First-principles data

NH/α-Al2O3(0001) adsorption system, fluorinated surface with 15.3 bridging fluorine atoms/nm², coverage 0.73 per nm², intact by r2SCAN+rVV10 (remark: not checked against measurements; at best metastable, as a reacted form is lower in r2SCAN+rVV10) -> adsorption energy E_ads (negative = exothermic) -0.11 eV
HNMe2 adsorbed on β-Si3N4(0001) with 6.0 NH2 and 6.0 NH per nm², coverage 0.67 per nm², intact by r2SCAN+rVV10 (remark: not checked against measurements) -> adsorption energy E_ads (negative = exothermic) -0.41 eV
N2H4 on clean Mo(110), coverage 0.89 per nm², intact by r2SCAN+rVV10 (remark: this method missed its lab check) -> adsorption energy E_ads (negative = exothermic) -1.89 eV
AlBr2I adsorbed on the Al-terminated Al3Ti(110) surface by optB88-vdW//rev-vdW-DF2 (remark: the same calculation in rev-vdW-DF2 missed its lab check) -> E_ads (negative if bound) -2.26 eV, E_f (vs. Al(s), HBr(g), HI(g), H2(g)) -5.41 eV